Computed values

With r2SCAN+rVV10, we obtain for one Ne atom in TiSi$_{2}$O$_{6}$ in non-crystalline form (at rest in the deepest energy well of a single cell, centered 3.12 Å from the closest atom of the undisturbed matrix, with a closest contact of 3.12 Å between Ne and O) (remark: a learned potential made the glass) a harmonic wavenumber of the guest with the glass held still (highest mode) of 60 cm-1 and a harmonic wavenumber of the guest with the glass held still (2nd highest mode) of 50 cm-1.

Calculations on one Ar atom in HfAl$_{2}$O$_{5}$ in non-crystalline form (at one cell's bottleneck, in a ring of 4 Al, 2 Hf and 6 O atoms, centred 1.37 Å from the nearest atom of the undisturbed glass, closest contact Ar to Al 2.30 Å, at the transition state) with r2SCAN+rVV10 (remark: a learned potential made the glass; bonds of the glass change; the top is approximate, as no saddle converged) yield a harmonic wavenumber of the guest with the glass held still (highest mode) of 350 cm-1 and a harmonic wavenumber of the guest with the glass held still (2nd highest mode) of 230 cm-1.

Calculations on one Ne atom in La$_{2}$Si$_{2}$O$_{7}$ in non-crystalline form (at rest in the deepest energy well of a single cell, centered 2.68 Å from the closest atom of the undisturbed matrix, with a closest contact of 2.73 Å between Ne and O) with r2SCAN+rVV10 (remark: a learned potential made the glass) yield a harmonic wavenumber of the guest with the glass held still (highest mode) of 150 cm-1, a harmonic wavenumber of the guest with the glass held still (2nd highest mode) of 110 cm-1 and a harmonic wavenumber of the guest with the glass held still (3rd highest mode) of 50 cm-1.